DFT results

hafnium titanium carbide Hf₂Ti₂C₃ [C2/m] / PBEsol / density of electronic states g(E) within roughly 0.2 eV on either side of the Fermi level 0.378 states/eV per atom
Ta8Nb2VMo [I4/mmm] / SevenNet-0 (machine-learned potential) / arithmetic mean of the Voigt and Reuss shear moduli 22.61 GPa / VRH Young's modulus 65.45 GPa / elastic constant C11 243.1 GPa / elastic constant C12 198.6 GPa / elastic constant C13 186.9 GPa / elastic constant C33 237.1 GPa
Xe [P6₃/mmc] / HSE06+BSE / binding energy of the lowest zero-momentum exciton 1.512 eV / first bright exciton energy EX 5.869 eV / BSE refractive index at 589 nm 1.574 [measured: Xe (solid, Fm-3m): exciton binding energy = 1 eV (Γ(3/2) exciton series, VUV absorption exciton series), refractive index = 1.443 (at 546.1 nm, solid at the triple point)]
magnesium lanthanum tantalum oxide MgLa₂TaO₆ [R3̄] / PBEsol / cell volume per atom 12.5 Å³/atom
Ag2CdTiSSe3 [Amm2] / MACE-MPA-0 (machine-learned potential) / bulk modulus 34 GPa
WCo₂Ni intermetallic [I4̄m2] / r2SCAN / heat of formation 0.07 eV atom⁻¹
Sr₂ZnNSb [P2₁/m] / N12-SX / calculated E_gap 0.89 eV
TiNi₅ intermetallic [P6₃/mmc] / r2SCAN+rVV10 / density of electronic states g(E) within roughly 0.4 eV on either side of the Fermi level 1.193 states/eV per atom / energy difference ΔE with respect to the Cmmm phase 115.0 meV atom⁻¹
Hf₂CAs [P6₃/mmc], -1% equibiaxial strain in (0001) / SCAN / density of electronic states g(E) within roughly 0.2 eV on either side of the Fermi level 0.476 states/eV per atom
MgCdSeTe [R3m], -2% equibiaxial strain in (101̄0) / r2SCAN / cell volume per atom 30.1 Å³/atom
CS₂ [Cmce], at p = 3 GPa / rVV10 (remark: doubtful) / electron band mass 0.96 m_e
yttrium scandium indium oxide Y₅ScIn₂O₂ [Amm2] / HSE06 / density of electronic states g(E) within roughly 0.2 eV on either side of the Fermi level 0.524 states/eV per atom